First-principles data

crystal; symmetry; system; functional; remark; εs; experiment
Li6TePo2; Immm; -; r²SCAN; -; 8.7; -
LiTiRhPb; F-43m; -; r²SCAN; -; 35.1; -
Rb4SiCN4; C2/m; on the lattice of K4SiCN4; r²SCAN; -; 6.3; -
YGaAl2N4; Pmm2; +3.6% uniaxial strain along [010], other dimensions held; r2SCAN+D3(BJ)-ATM; -; 11.1; -
K2MgGeSe4; I-42m; +1.2% biaxial strain in the (110) plane; PBEsol; -; 9.0; -
MgZn5O6; P-3m1; -0.5% uniaxial strain along [0001]; PBEsol; doubtful; 22.7; -
moganite (silicon(IV) oxide); -; +1% biaxial strain in the (010) plane; PBEsol; -; 4.5; unstrained SiO2 (phase not stated): static permittivity = 3.9
CsCuSe; Cmcm; +1.2% uniaxial strain along [100]; r²SCAN; -; 7.1; -
BeMg4S5; I-4m2; -; PBEsol; -; 7.3; -
ordered K2Si0.5Ge0.5P2; I222; -; r²SCAN; -; 9.5; -
Mg2PN3; Cmc21; -0.5% uniaxial strain along [001]; r²SCAN; -; 9.3; -
CsCd2GaSe4; I-42m; -; r2SCAN+D3(BJ)-ATM; doubtful; 11.9; -
Na2CdGeSe4; I-4; -; r²SCAN; -; 8.6; -
NaClF2; R-3m; -; r²SCAN; -; 7.2; -
cadmium silicon diphosphide; I-42d; -1% biaxial strain in the (100) plane; PBEsol; doubtful; 13.3; -
ordered KLu2Ta0.5Nb0.5O6; Cm; -; r²SCAN; -; 16.3; -
RbSc2Cl7; Cmmm; -; PBEsol; -; 13.5; -
MgAg2GeS4; I-4; -; PBEsol; doubtful; 9.3; -
Sr3Ca3SnS8; R-3m; +1.5% uniaxial strain along [11-20]; r²SCAN; -; 10.3; -
CuBS2; I-42d; +0.5% uniaxial strain along [110]; PBEsol; -; 9.7; -
LiVF6; C2/m; +2.4% uniaxial strain along [001], other dimensions held; PBEsol; -; 8.6; -
vacancy-ordered double perovskite cesium hexabromozirconate; Fm-3m; -; r²SCAN; -; 6.6; -
NaLiCdO2; P3m1; -1.5% biaxial strain in the (11-20) plane; r2SCAN+D4; -; 9.5; -
K2LuGaO4; P2/m; -; r²SCAN; -; 19.2; -
lutetium sesquiselenide; P-3m1; -; PBEsol; -; 14.3; -
SrIn2I4; C2/m; -; r²SCAN; -; 12.1; -
BiGaO3; Cm; at 3 GPa; PBEsol; doubtful: two programs disagree under PBEsol; 70.7; -
ScInAl2N4; C2/m; -; PBEsol; -; 31.3; -
ordered LiCaBr2.5Cl0.5; P1; -; PBEsol; -; 8.9; -
Cd3S2Se; Cmc21; -; r²SCAN; -; 9.3; -
Al5N3O3; Pmm2; -; PBEsol; -; 7.2; -
Ba2WO5; Pnma; +1% uniaxial strain along [001]; r²SCAN; -; 105.1; -